PBE0-D3(BJ)/SMD//B3LYP-D4 with no outer waters predicts that the aqueous conversion of [Zn(HPO4)(H2O)5] (octahedral, singlet, ligand bound by 1 phosphoryl O, protonated at phosphoryl O) to [Zn(HPO4)(H2O)4] (trigonal bipyramidal, singlet, ligand bound by 1 phosphoryl O, protonated at phosphoryl O) (balanced by liquid water; ligand, in any protonation state: phosphate) (remark: not checked against measurements) has a standard Gibbs energy difference (products − reactants) at 25 °C of 4.4 kJ/mol.

r2SCAN + harmonic transition-state theory gives regular Si–Si bond near the Si(001)/Si4O5N2 interface (1.0 Å into the Si from interface 1, total charge 0, reaction: Si-Si + H2O → Si-OH + H-Si) (remark: one path at one site in one model; only H's modes are counted; no tunnelling; not checked against measurements) a forward-rate isotope ratio, H over D, at T = 125 °C of 5.0, a forward-rate isotope ratio, H over D, at T = 400 °C of 2.8, a ratio of reverse rate constants for H and D, k_r(H)/k_r(D), at 125 °C of 2.0 and a ratio of reverse rate constants for H and D, k_r(H)/k_r(D), at 400 °C of 1.6.